r2SCAN meta-GGA gives C at the asymmetric 52.2° grain boundary (3 -4 0)/(2 -11 10) (Σ75) in fcc Cu (lowest arrangement found, 8.34 solute atoms per nm²) (remark: the solute changed the boundary's structure; a lower structure may exist) a minimum C-Cu distance of 1.91 Å, an average Bader charge of the carbon solutes of -0.38 e and a mean volume of the Voronoi polyhedra centred on solute carbon atoms of 7.5 Å^3.